[rev-vdW-DF2] ordered Ge1.5SnSi0.5N4 (Pm, No. 6): atomic volume = 13.6 Å3/atom
[PBE] WTi3C4 (R-3m, No. 166), Hf dopant on a Ti site (Hf_Ti) (site 2 of 2), 1 out of 12: density of states within about 0.4 eV of the Fermi energy = 0.284 states/eV per atom
[PBEsol] (001)-oriented Hf2TaC3 surface (I4/mmm, No. 139), 6.8 Å thin film: average distance from each atom to its closest neighbor = 2.219 Å, extent of the slab's atomic coordinates along the surface normal = 4.516 Å, shortest interatomic distance = 2.180 Å
[PBE] (100)-oriented In2O3 surface (Pbcn, No. 60), 16.0 Å thin film (remark: doubtful: it includes the strain energy of another functional's geometry): surface energy γ = 1.03 J/m^2
[PBEsol] rhombohedral Cr2S3, Br dopant on a S site (Br_S), 1 out of 18 (remark: doubtful: the moment doesn't fit the electron count, so bands are partly filled on this k-mesh): calculated occupied-unoccupied gap = 0.000 eV
[PBE] BaIn4Si3 (P4/mmm): density of states within about 0.4 eV of the Fermi energy = 0.491 states/eV per atom
[PBE] Ti5Al2C3 (R-3m, No. 166): density of states within about 0.4 eV of the Fermi energy = 0.337 states/eV per atom
[LDA] GeBi2Sb2Te7 (P3m1, No. 156), S dopant on a Te site (S_Te) (site 5 of 7), 1 out of 21 (remark: doubtful: it includes the strain energy of another functional's geometry): substitution energy = -0.26 eV
[rev-vdW-DF2] (001)-oriented Ti2Pd3 surface (Cmcm, No. 63), 6.9 Å thin film (remark: doubtful: it includes the strain energy of another functional's geometry): surface energy γ = 1.83 J/m^2
[PW91] ordered Mg0.75Zn0.25O (Amm2, No. 38): energy relative to the composition-weighted average of ZnO and MgO in their P42/mnm forms = -5.491 meV atom⁻¹
[PBE] (100)-oriented ordered Zr0.5Ti0.5O2 surface (I-4m2, No. 119), 5.8 Å thin film (remark: doubtful: it includes the strain energy of another functional's geometry): surface energy γ = 0.68 J/m^2
[PBE] MgMnGe (P4/nmm, No. 129): total magnetic moment per atom = 0.67 μB/atom
[LDA] BaSn5, film, in (11-20) orientation,, ~8 Å thick (remark: doubtful): density of states within about 0.2 eV of the Fermi energy = 0.700 states/eV per atom
[vdW-DF] Hf5Al2C3 (R-3m, No. 166) (remark: doubtful: it includes the strain energy of another functional's geometry): formation energy = -0.83 eV atom⁻¹
[PBEsol] (110)-oriented MoGeSi surface (I4mm, No. 107), 6.9 Å thin film: density of states within about 0.2 eV of the Fermi energy = 0.708 states/eV per atom
[PBE+D3] ordered In0.5Ga0.5S, neutral Ga vacancy defect (Vac_Ga) in a sheet, 36-atom supercell, referenced to the pure elements (remark: doubtful: it includes the strain energy of another functional's geometry): E_form = 2.58 eV
[rev-vdW-DF2] TiPtSSe3 (C2/m, No. 12): formation energy = -0.77 eV atom⁻¹
[PBE] cubic perovskite SrTiO3, vanadium dopant on a Ti site, 12.5% V doping: net magnetic moment of the simulation cell (spin only) = 1 μB, largest atomic spin magnetic moment = 0.740 μB
[WC] TiVSi4 (F222, No. 22): density of states within about 0.2 eV of the Fermi energy = 0.327 states/eV per atom
[PBEsol] (110)-oriented NaPb surface (P4/mmm, No. 123), 9.5 Å thin film: surface energy γ = 0.36 J/m^2
[HSE06] ordered HfNCl0.5Br0.5 (R3m, No. 160), neutral Hf vacancy defect (Vac_Hf) (site 2 of 2), 24 atoms/cell: calculated largest gap near EF = 1.094 eV, calculated occupied-unoccupied gap = 1.015 eV, net magnetic moment of the simulation cell (spin only) = 4 μB, largest atomic spin magnetic moment = 0.545 μB
[PBEsol] (11-20)-oriented CoPd surface (P-6m2, No. 187), 9.3 Å thin film: density of states within about 0.2 eV of the Fermi energy = 1.256 states/eV per atom, spin polarization near the Fermi level = -78.04 %, largest atomic spin magnetic moment = 1.984 μB
[PBEsol] SnIrO4 (I41md), (110) surface, 9.3 Å film: EA = 6.17 eV
[PBE0@PBE] (010)-oriented ordered In0.5Al0.5N surface (Pmc21, No. 26), 11.6 Å thin film: EA = 3.68 eV
[PBE+D3(BJ)] AlBN2 (Cm, No. 8): atomic volume = 8.1 Å3/atom
[PBEsol] alumotantite (AlTaO4): formation energy = -3.00 eV atom⁻¹
[LDA] Tl5InI6, free-standing 2D crystal: formation energy = -0.74 eV atom⁻¹
[PBEsol] CoCu2 (I4/mmm), (100) surface, 4.9 Å film: total magnetic moment per atom = 0.56 μB/atom
[PBEsol] (110)-oriented SrCaOsH6 surface (F-43m, No. 216), 7.8 Å thin film: surface energy γ = 0.79 J/m^2
[PBEsol] (0001)-oriented α-quartz SiO2 surface, 7.3 Å thin film: ionization energy = 8.51 eV [lab value: SiO2 (amorphous): ionisation energy = 9.4 eV]
[PBE] W3Si4Ge2 (Fmm2): density = 10.46 g cm⁻³, average distance from each atom to its closest neighbor = 2.624 Å, unit cell dimension a = 4.625 Å, b-axis length = 13.88 Å, c-axis length = 8.009 Å, mean nearest-neighbour (NN) distance of silicon for a coordination number of 10 = 2.668 Å
[revPBE] CoAgCu3 (Imm2, No. 44): density of states within about 0.2 eV of the Fermi energy = 0.840 states/eV per atom, spin polarization near the Fermi level = -66.80 %, largest atomic spin magnetic moment = 1.615 μB